First-principles data

We ran rev-vdW-DF2//r²SCAN+rVV10 on the reaction O-H* + HfI4 → O-HfI3* + HI at a full inhibitor layer of bis(dimethylamino)dimethylsilane (bound by SiMe2(NMe2)2 + H* → SiC4H12N* + C2H7N; 2.1 per nm²), less one molecule per cell, on a-SiO₂ slab with 4.1 surface OH per nm² (1.45 nm² supercell) (remark: not checked against measurements; an unconfirmed saddle; one patch of a glass that a learned potential made; the reference layer relaxed to a lower form; the slab has a lower form) and found that its transition-state energy (relative to the separated reactants) is -0.02 eV, its activation barrier (from the adsorbed state) is 0.50 eV and its shift of the transition-state energy by the inhibitor (inhibited less uninhibited surface, each at its best site) is 0.57 eV.
When the reaction Ru(chd)(CO)3 → Ru(chd)(CO)2* + CO* (Ru(chd)(CO)3 = tricarbonyl(1,3-cyclohexadiene)ruthenium) at a full inhibitor layer of butanethiol (bound by BuSH → C4H9S* + ½ H2; 5.7 per nm²) on clean ruthenium (0001) surface (1.57 nm² supercell) is calculated with r²SCAN+rVV10 (remark: not checked against measurements; from a constrained structure, not a true saddle; the inhibitors move aside, over an unknown barrier; the top may be a constrained point on the way into the layer), the transition-state energy (relative to the separated reactants) is 2.88 eV and the shift of the transition-state energy by the inhibitor (inhibited less uninhibited surface, each at its best site) is 6.95 eV.